DFT results

Crystal  Symmetry  Case  Theory  Remark  Result
MnFe2Ga3  Cmmm  -  HSE06  -  net magnetic moment μ 0.0 μ_B/atom
Gd<sub>3</sub>Te<sub>2</sub>Se  P-3m1  -  PBEsol  not the ground state  volume 27 Å³ per atom
LaN (lanthanum nitride)  Fddd  on the lattice of LaO  PBEsol  -  DOS within ~0.4 eV of E<sub>F</sub> 0.371 states/eV per atom
ordered Mg<sub>0.4</sub>Cd<sub>0.6</sub>S<sub>0.2</sub>Se<sub>0.8</sub>  Imm2  -  GLLB-SC  -  electron effective mass 0.18 m_0
L11 PtCu  R-3m  -  rev-vdW-DF2  without LO-TO splitting  highest Γ-point phonon frequency 228 cm⁻¹
ZrTi<sub>2</sub>VGe<sub>2</sub>  P4mm  -  PBEsol  without LO-TO splitting  highest Γ-point phonon frequency 354 cm⁻¹
Mg<sub>2</sub>PbS<sub>3</sub>  P-3m1  -  WC  -  hole effective mass m<sub>h</sub>* harmonically averaged over directions 0.391 m_0
K<sub>2</sub>YBiS<sub>4</sub>  P2/m  -  mBEEF  -  calculated E<sub>g</sub> 2.5 eV
HfTa<sub>2</sub>VC<sub>3</sub>  R3m  -  PBEsol  without LO-TO splitting  highest Γ-point phonon frequency 704 cm⁻¹
BeZn<sub>3</sub>O<sub>4</sub>  I-42m  -  SevenNet-0 (machine-learned potential)  without LO-TO splitting  highest Γ-point phonon frequency 636 cm⁻¹
Ga4AlN5  I-4m2  -  PET-MAD-S 1.6 (machine-learned potential)  without LO-TO splitting  highest Γ-point phonon frequency 775 cm⁻¹
YIn<sub>2</sub>GaN<sub>4</sub>  Pm  -  PBEsol  doubtful  average high-frequency dielectric constant 7.597; static refractive index n(0) averaged over directions 2.756
CaMgSbI  R-3m  -  HSE06+D3  -  lowest zone-centre optic mode frequency (negative when imaginary) 33.69 cm⁻¹
Ta<sub>2</sub>W<sub>3</sub>Ru<sub>4</sub>  P-3m1  -  r²SCAN  -  volume 16 Å³ per atom
Sr<sub>2</sub>BiInS<sub>5</sub>  Cmc2<sub>1</sub>  -  PET-OMat-S+D3(BJ) (machine-learned potential)  -  Debye characteristic temperature from elastic data 253.9 K
Zr2AgAl  P4/mmm  +1.5% uniaxial strain along [110]  r²SCAN+SOC  -  Fermi-surface average of v<sub>F</sub> 3.596 10⁵ m/s; energy difference ΔE with respect to the unstrained lattice 1.400 meV atom⁻¹; stress along the uniaxial loading direction (positive for tension) 1.570 GPa